Calculated properties

Calculations on CuLi$_2$Sb in F$\bar{4}$3m with r2SCAN+rVV10 yield a theoretical density of 5.36 g/cc, a formation energy with respect to competing phases of 32 meV per atom and a cohesive energy E$_c$ of 3.01 eV/atom.
With DFT (r2SCAN), we obtain for TlCu2TaS4 in Ama2 a theoretical density of 5.65 g/cc, a formation energy with respect to competing phases of 0 meV per atom and a cohesive energy E$_c$ of 4.47 eV/atom.
Calculations on YBaNaF$_6$ in P3 with DFT (r2SCAN) yield a theoretical density of 4.72 g/cc, a formation energy with respect to competing phases of 46 meV per atom and a cohesive energy E$_c$ of 5.42 eV/atom.
With DFT (r2SCAN), we obtain for Ti3Ga3C5 in P63/mmc a theoretical density of 5.63 g/cc, a formation energy with respect to competing phases of 290 meV per atom, a cohesive energy E$_c$ of 5.76 eV/atom and a DOS at E$_F$ of 0.13 per eV per atom.
With r2SCAN+rVV10, we obtain for chalcopyrite CuInSe2 in I-42d (no spin) a theoretical density of 5.77 g/cc, a cohesive energy E$_c$ of 3.57 eV/atom and a DOS at E$_F$ of 0.002 per eV per atom. Measurements on CuInSe2 (I-42d) find a cohesive energy of 3.239 eV per atom (mass spectrometry). Measurements on CuInSe2 (chalcopyrite, I-42d) find a density of 5.65 g/cm³.
Calculations on NbZrGe in Pnma with DFT (r2SCAN) yield a theoretical density of 7.64 g/cc, a formation energy with respect to competing phases of 14 meV per atom, a cohesive energy E$_c$ of 6.10 eV/atom and a DOS at E$_F$ of 0.51 per eV per atom.
With DFT (r2SCAN), we obtain for SnPtEr in P$\bar{6}$2m a theoretical density of 12.58 g/cc, a formation energy with respect to competing phases of -126 meV per atom and a DOS at E$_F$ of 0.29 per eV per atom.
With r2SCAN+rVV10, we obtain for Hf$_3$LiN$_4$ in I4/mmm a theoretical density of 11.24 g/cc, a formation energy with respect to competing phases of 11 meV per atom, a cohesive energy E$_c$ of 6.99 eV/atom and a DOS at E$_F$ of 0.13 per eV per atom.
Calculations on MoMnB2 in Pmmn, no. 59 with DFT (r2SCAN) yield a theoretical density of 7.61 g/cc, a formation energy with respect to competing phases of 9 meV per atom, a cohesive energy E$_c$ of 5.80 eV/atom and a DOS at E$_F$ of 0.32 per eV per atom.
With DFT (r2SCAN), we obtain for Rb24Pb7MnF48 in P-1 a theoretical density of 4.57 g/cc, a formation energy with respect to competing phases of 33 meV per atom and a cohesive energy E$_c$ of 3.78 eV/atom.
Calculations on Cu$_3$SiTe$_4$ in I$\bar{4}$2m with DFT (r2SCAN) yield a theoretical density of 5.90 g/cc, a formation energy with respect to competing phases of -9 meV per atom, a cohesive energy E$_c$ of 3.31 eV/atom and a DOS at E$_F$ of 0.50 per eV per atom.
With DFT (r2SCAN), we obtain for AlCdPSe in R3m a theoretical density of 4.32 g/cc, a formation energy with respect to competing phases of 58 meV per atom and a cohesive energy E$_c$ of 3.34 eV/atom.